Zr-Co-Cu compound Zr3Co2Cu (P4/mmm, tetragonal)
functional: DFT (PBEsol)
average volume per atom: 15.8 Å^3/atom

Sc4GaC2Sb (P-6m2, hexagonal), (11-20)-oriented surface, 6.6 Å film
functional: r2SCAN+SOC
remark: doubtful: it includes the strain energy of another functional's geometry
surface energy: 1.33 J m-2

palladium(II) metaarsenate (P-31m, trigonal), (11-20)-oriented surface, 4.9 Å film
functional: r2SCAN meta-GGA
ionization energy: 7.64 eV

Sc4As3Te (P63/mmc), Bi substituting for As (site 1 of 2), 4.17% Bi
functional: r2SCAN+SOC
mean density of states in a window of roughly ±0.4 eV centred on EF: 0.308 states/eV per atom

barium gold phosphide Ba8Au2P (C2/m, monoclinic)
functional: DFT (PBEsol)
B0: 15 GPa

PbGe2F6 (C2/m)
functional: DFT (PBEsol)
ΔEf: -2.15 eV per atom

Rb2CaZn2Se2S2 (Cm)
functional: r2SCAN meta-GGA
Debye temperature from elastic constants: 237.8 K

ZrPd14Au (P4/mmm), neutral C interstitial, 32-atom cell, from the pure elements
functional: r2SCAN meta-GGA
defect formation enthalpy ΔHf: 0.66 eV

V-Mo-Ru compound VMoRu (P4/nmm, tetragonal), (100)-oriented surface, 4.5 Å film
functional: BEEF-vdW
remark: doubtful
work function φ: 4.24 eV

Cd5ZnS4Se2 (P3m1, trigonal), neutral zinc-on-selenium antisite (site 1 of 2), 36-atom cell
functional: mBJ
theoretical maximum bandgap in the neighbourhood of the Fermi energy: 1.120 eV
theoretical gap between the highest occupied and lowest unoccupied levels: 1.120 eV

Hf3Ta2C5 (C2/m)
functional: r2SCAN meta-GGA
mean density of states in a window of roughly ±0.4 eV centred on EF: 0.245 states/eV per atom

CaSc4Ga5 (P4/mmm), (110) surface, 9.5 Å film
functional: r2SCAN meta-GGA
mean density of states in a window of roughly ±0.2 eV centred on EF: 0.552 states/eV per atom